[r2SCAN meta-GGA] Mn2Pd4InSn (R-3m): calculated electronic band gap = 0.00 eV
[r2SCAN meta-GGA] ThPa2Fe (Cmcm): unscreened plasma frequency = 4.66 eV, RMS Fermi velocity = 4.02 ×10⁵ m/s, bulk resistivity × electron mean free path = 9.89 ×10⁻¹⁶ Ω m², minimum unscreened plasma frequency = 3.61 eV, plasma frequency along the direction where it is highest = 5.26 eV, resistivity × MFP along the best axis = 7.44 ×10⁻¹⁶ Ω m²
[r2SCAN meta-GGA] Sr2Pd4Sn3Bi (P-4m2): n(Pd 4d) per atom summed over filled states = 9.4, centre of gravity of the occupied Pd 4d states with respect to the Fermi energy = -3.20 eV, n(Sn 5s) per atom summed over filled states = 1.5, centre of gravity of the occupied Sn 5s states with respect to the Fermi energy = -7.50 eV, n(Sn 5p) per atom summed over filled states = 2.9, centre of gravity of the occupied Sn 5p states with respect to the Fermi energy = -2.73 eV
[r²SCAN shifted to the HSE06 gap] gamma-copper(I) bromide (F-43m): n_∞ = 2.11, high-frequency dielectric constant ε_∞ = 4.46, refractive index at 589 nm = 2.28, absorption threshold for vertical transitions at α = 1 μm⁻¹ = 2.21 eV, calculated absorption onset relative to the band gap = 0.01 eV, absorption threshold for vertical transitions at α = 10 μm⁻¹ = 4.30 eV; vs observed: refractive index 2.09 (at 656 nm), electronic permittivity 4.4
[r²SCAN+rVV10 shifted to the HSE06 gap] CsLaMgBr6 (P-31c): index of refraction at 589 nm for light polarized perpendicular to the c-axis = 1.73, n (E ∥ c, λ = 589 nm) = 1.71
[r2SCAN meta-GGA] CuAgAuGa (F-43m): total DOS at the Fermi energy calculated with SOC = 0.26 per eV per atom
[r²SCAN+U+rVV10 shifted to the HSE06 gap] KAgCo2Cl6 (C2/c): absorption threshold for vertical transitions at α = 1 μm⁻¹ = 3.71 eV, calculated absorption onset relative to the band gap = 0.07 eV, absorption threshold for vertical transitions at α = 10 μm⁻¹ = 4.06 eV, direct absorption coefficient at 589 nm = 0.00 per μm, ideal PCE at 0.5 μm absorber thickness (direct transitions only) = 0.5 %
[r²SCAN+rVV10] LaTh3As4 (Cmmm): average Bader charge of La = 1.56 e, average Bader charge of Th = 1.86 e, average Bader charge of As = -1.79 e